Calculations on an Al atom (bonded to 4 C) of intact adsorbed Al2Me6 on hydroxylated α-cristobalite SiO$_{2}$(101) (single silanols, 4.9 OH/nm²) (coverage 0.61 per nm²) with r2SCAN+rVV10 (remark: partly dissociated, with a bond stretched by over 18%) yield a length of the shortest aluminum–carbon bond of 1.96 Å, a maximum Al–C bond length of 2.36 Å and a height z (z = 0 at the top heavy atom of the adsorbate-free surface) of 2.9 Å.